r2SCAN run on RhNi3 (P6_3/mmc, hexagonal), (0001) slab, 8.2 Å film finished: magnetic moment = 0.9 μB/atom
HSE06 run on Hf2MnRh (P4/mmm), (110) surface, 11.2 Å film finished: magnetic moment = 0.3 μB/atom
HSE06 run on Pt2Ni (I4/mmm, tetragonal), (001) slab, 22.0 Å film finished: magnetic moment = 0.6 μB/atom
r2SCAN run on CrIr5 (Cmmm) finished: magnetic moment = 0.2 μB/atom
PBEsol run on Fe5NiIr5Ga (P1, triclinic) (remark: not the ground state) finished: magnetic moment = 1.0 μB/atom
EV93 run on Rh4Co (I4/m), (110) surface, 8.3 Å film finished: magnetic moment = 0.8 μB/atom
HISS run on monoclinic MnGeO3, (001) slab, 5.2 Å film (remark: not the ground state) finished: magnetic moment = 1.0 μB/atom
HSE06 run on W3Cr2 (P4/mmm, tetragonal), (101) slab, 11.9 Å film finished: magnetic moment = 0.3 μB/atom
HSE06 run on Zr2VTe4 (C2/m, monoclinic) finished: magnetic moment = 0.3 μB/atom
HISS run on Mn2Fe5Al (I4/mmm), (100) surface, 7.7 Å film finished: magnetic moment = 2.7 μB/atom
r2SCAN run on PtCu4, film, in (001) orientation,, about 7 Å thick, with Co for the outermost Cu finished: magnetic moment = 0.9 μB/atom
HSE06 run on Co5Al (P-62m) (remark: doubtful: the cells may be in different spin or electronic states, so their differences needn't come from the stated change) finished: magnetic moment = 1.5 μB/atom
rVV10 run on MgMoF6 (C2/m) finished: magnetic moment = 0.2 μB/atom
PBEsol run on Ni2Fe2Pd3 (Cm, monoclinic) finished: magnetic moment = 1.1 μB/atom
PBEsol run on Fe5Pt5Pd2 (C2/m, monoclinic) finished: magnetic moment = 1.4 μB/atom
HSE12s run on CoPd3 (P4/mmm) finished: magnetic moment = 0.8 μB/atom [experiment: CoPd3 (phase not stated): saturation moment per atom = 0.84 μB]
HSE06 run on Ti4IrCu, (110) film, about 8 Å thick, with Li for the outermost Cu finished: magnetic moment = 0.3 μB/atom
r2SCAN+rVV10 run on SrMnF6 (R-3m, rhombohedral) finished: magnetic moment = 0.4 μB/atom
r2SCAN run on Ru5Co3 (P3m1, trigonal), (11-20) slab, 4.0 Å film finished: magnetic moment = 1.2 μB/atom
r2SCAN run on FeRhPdZn (F-43m, cubic), (110) slab, 8.4 Å film finished: magnetic moment = 1.0 μB/atom
PBEsol run on Ni8ZnSi2 (Immm, orthorhombic), (001) slab, 5.3 Å film finished: magnetic moment = 0.2 μB/atom
TASK run on CsAgRuBrCl5 (P1) finished: magnetic moment = 0.2 μB/atom
PBEsol run on Nb2CrFe3 (P63/mmc) finished: magnetic moment = 0.3 μB/atom
optB88-vdW run on Ca3Zn5Ru2O12 (R32) finished: magnetic moment = 0.2 μB/atom